Simulation summary

corundum (aluminum oxide), C substituting for O (C_O), charge -2, C1 symmetry, local vibrational mode: the highest of 2 | r2SCAN (remark: its lab check passed, but had no case like this) | harmonic vibrational frequency shift on substituting ¹³C for the defect's ¹²C -32.1 1/cm
monoclinic HfO2 (space group P21/c), vacancy of Hf next to interstitial H, charge -1, at a 3-fold site of O, C1 symmetry, local vibrational mode: the 2nd highest of 3, shared by the defect's O and H | r2SCAN (remark: its lab check passed, but had no case like this; the structure may be metastable in r2SCAN; the structure changed as it relaxed) | deuterium isotopic shift Δν in the harmonic approximation (D substituted for the defect H) -6.4 1/cm | ratio of harmonic wavenumbers before and after replacing the H atom in the defect with deuterium 1.007 | change in harmonic vibrational frequency upon ¹⁸O labeling of the ¹⁶O atom of the defect -8.1 1/cm | ν_harm(¹⁸O) − ν_harm(¹⁶O) for substitution of one oxygen atom 1.47 Å from the O of the defect -7.0 1/cm